Computed values

[r2SCAN-D4//ωB97X-D3(BJ)] the gas-phase dissociative electron attachment e⁻ + PH → P + H⁻ (remark: not checked against measurements): thermochemical threshold at 0 K = 2.43 eV
[optB88-vdW//r2SCAN+rVV10] a-HfO2 with an OH site density of 6.7 sites/nm², dichlorobis(cyclopentadienyl)hafnium adsorbed on a full inhibitor layer of butanethiol (bound by BuSH + OH* → C4H9S* + H2O; 3.3 per nm²), less one molecule per cell,, supercell area of 1.19 nm² (remark: not checked against measurements; one patch of a glass that a learned potential made): ΔE_ads for the molecularly adsorbed state (negative = stable) = -1.07 eV
[r2SCAN + Boltzmann transport with a constant mean free path] LaPdCd (P-62m), r2SCAN structure (remark: this method missed its lab check): apparent carrier concentration from the magnitude of the mean Hall coefficient at 295 K = 5.05 ×10²² cm⁻³, 295 K Hall mobility per nm of MFP = 0.689 cm2/V·s
[rev-vdW-DF2 on r2SCAN+rVV10 geometries] one Au atom on free-standing monolayer 1H-MoTe2 with O in place of one Te of the upper face (remark: the same calculation in r2SCAN+rVV10 missed its lab check; a site away from the opening is lower): binding strength at the deepest site, measured from the isolated atom (positive if bound) = 1.25 eV, energy at the most stable site relative to an adatom on the pristine sheet = 0.01 eV
[PBEsol ΔSCF on r2SCAN+rVV10 geometries] pristine β-Si3N4(0001), O atom (in C2H3O; bonded to C, and to Si of the surface) of reacted acetic acid (split into C2H3O (on N and Si) and OH (on Si)), adsorbate coverage of 0.67 per nm² (remark: its lab check passed, but had no case like this; the surface is metastable, as it has a lower form; other products may be lower; less sure, as electrons probably drifted into a level that the hole pulls down): O 1s XPS peak position on a binding-energy scale zeroed at the adsorbate-free surface's vacuum level and calibrated with one measured line = 538.98 eV
[r2SCAN+rVV10] tetragonal BaTiO3(001) film (space group P4mm) between two short-circuited RuO2-terminated SrRuO3(001) electrodes, 17 cation planes thick, ending in BaO, cubic perovskite SrRuO3 strained to fit the film, abrupt single-domain model, with La in place of all the outermost cations at its top interface, polarized away from the top interface, reached by spontaneous reversal from the opposite polarity, planes counted from the interface that the polarization points away from (remark: not checked against measurements): LDOS at E_F (cation plane 13) = 2.3e-05 per eV per cation, LDOS at E_F (cation plane 14) = 0.0039 per eV per cation, LDOS at E_F (cation plane 15) = 0.00083 per eV per cation, LDOS at E_F (cation plane 16) = 0.058 per eV per cation, LDOS at E_F (cation plane 17) = 0.026 per eV per cation
[PBEsol on r2SCAN geometries] gold in place of an zirconium atom in amorphous Ni50Zr50, mean value over the sites sampled (remark: not checked against measurements; a learned potential made the glass; only 1 site gave a value; sites were chosen for an easy hop of the host's atom): binding energy with an adjacent zirconium vacancy, positive when binding is favorable = -0.21 eV, vacancy-mediated migration barrier into an adjacent Zr vacancy = 0.49 eV
[LAK on r2SCAN geometries] amorphous InGaZnO4 with a low mass density of 4.75 g cm⁻³, Ga atom (neighbours O at 1.79, 1.83 and 1.85 Å; nearest metal Ga at 2.90 Å; 1.86 Å from the defect) at an O vacancy (charge +1; the missing O was bonded to 2 Ga and 1 Zn; nearest metals Ga at 1.7 Å, Ga at 1.9 Å, Zn at 2.3 Å, Ga at 3.6 Å and In at 3.8 Å) (remark: a learned potential made the glass; this form is never the stable one in HSE06): l = 0 component of the spin population in the atom's PAW augmentation sphere = 0.032 electrons, l = 1 projected spin population in the atom's PAW augmentation sphere = 0.052 electrons, l = 2 spin population in the atom's PAW augmentation sphere = 0.014 electrons